Computed values

We ran DFT (r2SCAN) on GaHf on amorphous ZrO2 (remark: a learned potential made the glass; this method failed a lab check: effective work function on HfO₂) and found that its effective workfunction Φ_eff is 3.80 eV.
When Nb2AlC (0001) deposited on Ta2N (0001) is calculated with r2SCAN+rVV10, the work per unit area to separate the interface into two free surfaces is 5.98 J/m2, the minimum distance across the interface d_min is 2.20 Å and the contact potential is 0.0379 eV.
When P-6m2 WC(10-10) on R-3m CuGaO2(01-12) is calculated with r2SCAN+rVV10 with HSE06 band edges (remark: this method failed a lab check: a barrier's change between two metals on one substrate), the electron Schottky barrier is 1.22 eV and the hole Schottky barrier is 1.22 eV.
We ran r2SCAN+rVV10 with HSE06 band edges on Cmcm InBr(010) on P42/mnm TiO2(100) and found that its valence band offset ΔE_v (positive if lower in TiO2) is 3.11 eV and its conduction band offset ΔE_c (positive if lower in TiO2) is 1.05 eV.
When monoclinic MgGa2GeO6 (space group P21/c, no. 14) is calculated with DFT (r2SCAN), the bulk modulus B_0 is 157 GPa.
We ran r2SCAN+rVV10 on LiZn (100) deposited on SiSe2 (010) and found that its minimum distance across the interface d_min is 2.57 Å and its interface dipole (ID) is -0.474 eV.
When Fdd2 Sr3As4(010) on Fd-3m Si(111), fit 3 is calculated with r2SCAN+rVV10 with HSE06 band edges, the valence band offset ΔE_v (positive if lower in Si) is 0.156 eV and the conduction band offset ΔE_c (positive if lower in Si) is 0.171 eV.
When NaMgF3 (010) with a MoO3 (100) overlayer is calculated with r2SCAN+rVV10 with HSE06 band edges, the valence band offset ΔE_v (positive if lower in NaMgF3) is -0.554 eV and the conduction band offset ΔE_c (positive if lower in NaMgF3) is -6.96 eV.